ωB97X-D3(BJ) gives an intermediate in the gas-phase ligand-exchange reaction NiCl$_2$ + AlH(CH$_3$)$_2$ → NiHCl + Al(CH$_3$)$_2$Cl (on the triplet surface, with both reactant-side and product-side bonds) a Ni-Cl bond length (bond that breaks during the reaction) of 2.25 Å, a nickel-chlorine bond order from Mayer analysis for the bond that the reaction breaks of 0.64, an Al-H bond length (bond that breaks during the reaction) of 1.76 Å, an aluminum-hydrogen bond order from Mayer analysis for the bond that the reaction breaks of 0.42, a d(Ni–H) for the bond formed by the reaction of 1.62 Å and a Ni-H MBO (bond formed on reaction) of 0.55.
ωB97X-D3(BJ) gives the gas-phase protolysis NiClF + HF → NiF2 + HCl a reacting Ni-Cl bond length in reactant 1 of 2.05 Å, a Mayer bond order of the first reactant's reacting nickel–chlorine bond of 1.16, a Hirshfeld atomic charge on nickel in reactant 1 of 0.49 e, a reacting H-F bond distance in reactant 2 of 0.93 Å and a H–F Mayer bond order in the second reactant (reacting bond) of 0.97.